Calculated properties

* RhZn15 in P-6m2: r²SCAN bare plasma frequency ω_pl 6.16 eV, RMS Fermi velocity 9.83 ×10⁵ m/s, ρλ 13.6 ×10⁻¹⁶ Ω m², lowest plasma frequency ω_p 6.15 eV, plasma frequency along the direction where it is highest 6.19 eV, product of resistivity and electron mean free path along the most favourable axis 12.9 ×10⁻¹⁶ Ω m²
* Al2IrCa in Pnma, No. 62: r²SCAN bare plasma frequency ω_pl 1.65 eV, RMS Fermi velocity 3.07 ×10⁵ m/s, ρλ 61.8 ×10⁻¹⁶ Ω m², lowest plasma frequency ω_p 1.21 eV, plasma frequency along the direction where it is highest 2.02 eV, product of resistivity and electron mean free path along the most favourable axis 44.6 ×10⁻¹⁶ Ω m²
* La2YMg9 in R-3m: r²SCAN bare plasma frequency ω_pl 3.23 eV, RMS Fermi velocity 3.75 ×10⁵ m/s, ρλ 18.9 ×10⁻¹⁶ Ω m², lowest plasma frequency ω_p 3.17 eV, plasma frequency along the direction where it is highest 3.25 eV, product of resistivity and electron mean free path along the most favourable axis 18.6 ×10⁻¹⁶ Ω m²
* Pt6Ni2Mn in C2/m, No. 12: r²SCAN bare plasma frequency ω_pl 2.44 eV, RMS Fermi velocity 2.26 ×10⁵ m/s, ρλ 21.1 ×10⁻¹⁶ Ω m², lowest plasma frequency ω_p 2.13 eV, plasma frequency along the direction where it is highest 2.67 eV, product of resistivity and electron mean free path along the most favourable axis 18.3 ×10⁻¹⁶ Ω m²
* CaAu4ZnAl2 in R-3m: r²SCAN bare plasma frequency ω_pl 6.23 eV, RMS Fermi velocity 9.55 ×10⁵ m/s, ρλ 12.6 ×10⁻¹⁶ Ω m², lowest plasma frequency ω_p 4.24 eV, plasma frequency along the direction where it is highest 7.02 eV, product of resistivity and electron mean free path along the most favourable axis 10.4 ×10⁻¹⁶ Ω m²
* LiAc3Fe2O9 in P-3m1: r²SCAN+U bare plasma frequency ω_pl 1.18 eV, RMS Fermi velocity 2.95 ×10⁵ m/s, ρλ 107 ×10⁻¹⁶ Ω m², lowest plasma frequency ω_p 0.92 eV, plasma frequency along the direction where it is highest 1.30 eV, product of resistivity and electron mean free path along the most favourable axis 89.7 ×10⁻¹⁶ Ω m²
* ThCr2Si2-type BaRh2As2 in I4/mmm: r²SCAN bare plasma frequency ω_pl 4.07 eV, RMS Fermi velocity 4.64 ×10⁵ m/s, ρλ 14.7 ×10⁻¹⁶ Ω m², lowest plasma frequency ω_p 3.80 eV, plasma frequency along the direction where it is highest 4.20 eV, product of resistivity and electron mean free path along the most favourable axis 13.7 ×10⁻¹⁶ Ω m²
* W2NbTa in P4/mmm, No. 123: r²SCAN bare plasma frequency ω_pl 7.94 eV, RMS Fermi velocity 7.55 ×10⁵ m/s, ρλ 6.72 ×10⁻¹⁶ Ω m², lowest plasma frequency ω_p 7.93 eV, plasma frequency along the direction where it is highest 7.94 eV, product of resistivity and electron mean free path along the most favourable axis 6.59 ×10⁻¹⁶ Ω m²
* Ti7P4 in C2/m: r²SCAN bare plasma frequency ω_pl 1.93 eV, RMS Fermi velocity 1.81 ×10⁵ m/s, ρλ 26.5 ×10⁻¹⁶ Ω m², lowest plasma frequency ω_p 1.43 eV, plasma frequency along the direction where it is highest 2.47 eV, product of resistivity and electron mean free path along the most favourable axis 17.1 ×10⁻¹⁶ Ω m²
* Mn2Ni9Ir in P4/mmm: r²SCAN bare plasma frequency ω_pl 5.44 eV, RMS Fermi velocity 4.52 ×10⁵ m/s, ρλ 9.46 ×10⁻¹⁶ Ω m², lowest plasma frequency ω_p 5.03 eV, plasma frequency along the direction where it is highest 5.63 eV, product of resistivity and electron mean free path along the most favourable axis 8.19 ×10⁻¹⁶ Ω m²
* PtBa2P3 in P2_1/c, No. 14: r²SCAN+rVV10 bare plasma frequency ω_pl 1.90 eV, RMS Fermi velocity 2.74 ×10⁵ m/s, ρλ 42.3 ×10⁻¹⁶ Ω m², lowest plasma frequency ω_p 1.20 eV, plasma frequency along the direction where it is highest 2.46 eV, product of resistivity and electron mean free path along the most favourable axis 28.4 ×10⁻¹⁶ Ω m²
* Zn5Ni4Fe in P4/mmm, No. 123: r²SCAN bare plasma frequency ω_pl 4.75 eV, RMS Fermi velocity 5.48 ×10⁵ m/s, ρλ 12.7 ×10⁻¹⁶ Ω m², lowest plasma frequency ω_p 4.73 eV, plasma frequency along the direction where it is highest 4.77 eV, product of resistivity and electron mean free path along the most favourable axis 12.5 ×10⁻¹⁶ Ω m²
* Ni2Y6Ge in Immm, No. 71: r²SCAN bare plasma frequency ω_pl 1.65 eV, RMS Fermi velocity 1.65 ×10⁵ m/s, ρλ 33.8 ×10⁻¹⁶ Ω m², lowest plasma frequency ω_p 1.59 eV, plasma frequency along the direction where it is highest 1.68 eV, product of resistivity and electron mean free path along the most favourable axis 33.1 ×10⁻¹⁶ Ω m²
* Zn9Au2Zr3 in Immm, No. 71: r²SCAN bare plasma frequency ω_pl 3.28 eV, RMS Fermi velocity 4.06 ×10⁵ m/s, ρλ 20.5 ×10⁻¹⁶ Ω m², lowest plasma frequency ω_p 2.79 eV, plasma frequency along the direction where it is highest 3.87 eV, product of resistivity and electron mean free path along the most favourable axis 15.8 ×10⁻¹⁶ Ω m²
* CaMg3Zn8 in P3m1: r²SCAN bare plasma frequency ω_pl 4.70 eV, RMS Fermi velocity 6.83 ×10⁵ m/s, ρλ 16.4 ×10⁻¹⁶ Ω m², lowest plasma frequency ω_p 4.41 eV, plasma frequency along the direction where it is highest 4.84 eV, product of resistivity and electron mean free path along the most favourable axis 15.5 ×10⁻¹⁶ Ω m²
* Ag5Pt3 in C2/m, No. 12: r²SCAN bare plasma frequency ω_pl 5.28 eV, RMS Fermi velocity 5.52 ×10⁵ m/s, ρλ 11.1 ×10⁻¹⁶ Ω m², lowest plasma frequency ω_p 4.54 eV, plasma frequency along the direction where it is highest 6.23 eV, product of resistivity and electron mean free path along the most favourable axis 7.95 ×10⁻¹⁶ Ω m²
* CuRhCaGe2 in I-4m2, No. 119: r²SCAN bare plasma frequency ω_pl 5.01 eV, RMS Fermi velocity 5.60 ×10⁵ m/s, ρλ 11.9 ×10⁻¹⁶ Ω m², lowest plasma frequency ω_p 4.96 eV, plasma frequency along the direction where it is highest 5.11 eV, product of resistivity and electron mean free path along the most favourable axis 11.4 ×10⁻¹⁶ Ω m²
* Zn3Co2Hf3 in P-62m, No. 189: r²SCAN bare plasma frequency ω_pl 3.37 eV, RMS Fermi velocity 3.28 ×10⁵ m/s, ρλ 15.6 ×10⁻¹⁶ Ω m², lowest plasma frequency ω_p 3.04 eV, plasma frequency along the direction where it is highest 3.94 eV, product of resistivity and electron mean free path along the most favourable axis 13.2 ×10⁻¹⁶ Ω m²
* Co3Fe in I4/mmm, No. 139: r²SCAN bare plasma frequency ω_pl 7.00 eV, RMS Fermi velocity 5.88 ×10⁵ m/s, ρλ 7.20 ×10⁻¹⁶ Ω m², lowest plasma frequency ω_p 6.86 eV, plasma frequency along the direction where it is highest 7.07 eV, product of resistivity and electron mean free path along the most favourable axis 6.77 ×10⁻¹⁶ Ω m²
* Al2Au3 in Pnma, No. 62: r²SCAN bare plasma frequency ω_pl 4.16 eV, RMS Fermi velocity 7.26 ×10⁵ m/s, ρλ 21.9 ×10⁻¹⁶ Ω m², lowest plasma frequency ω_p 3.69 eV, plasma frequency along the direction where it is highest 4.70 eV, product of resistivity and electron mean free path along the most favourable axis 18.4 ×10⁻¹⁶ Ω m²
* Rh4MnY2Ge3 in P-4m2, No. 115: r²SCAN bare plasma frequency ω_pl 2.18 eV, RMS Fermi velocity 2.50 ×10⁵ m/s, ρλ 31.2 ×10⁻¹⁶ Ω m², lowest plasma frequency ω_p 1.67 eV, plasma frequency along the direction where it is highest 2.40 eV, product of resistivity and electron mean free path along the most favourable axis 26.9 ×10⁻¹⁶ Ω m²
* Mo3Tm2Si4 in P2_1/c, No. 14: r²SCAN bare plasma frequency ω_pl 1.42 eV, RMS Fermi velocity 2.18 ×10⁵ m/s, ρλ 59.0 ×10⁻¹⁶ Ω m², lowest plasma frequency ω_p 1.29 eV, plasma frequency along the direction where it is highest 1.54 eV, product of resistivity and electron mean free path along the most favourable axis 51.0 ×10⁻¹⁶ Ω m²
* InZnAu14 in P4/mmm, No. 123: r²SCAN bare plasma frequency ω_pl 7.41 eV, RMS Fermi velocity 11.4 ×10⁵ m/s, ρλ 10.5 ×10⁻¹⁶ Ω m², lowest plasma frequency ω_p 7.28 eV, plasma frequency along the direction where it is highest 7.48 eV, product of resistivity and electron mean free path along the most favourable axis 10.2 ×10⁻¹⁶ Ω m²
* In4PtRhSc2 in Amm2, No. 38: r²SCAN bare plasma frequency ω_pl 4.01 eV, RMS Fermi velocity 4.93 ×10⁵ m/s, ρλ 15.8 ×10⁻¹⁶ Ω m², lowest plasma frequency ω_p 3.81 eV, plasma frequency along the direction where it is highest 4.26 eV, product of resistivity and electron mean free path along the most favourable axis 14.4 ×10⁻¹⁶ Ω m²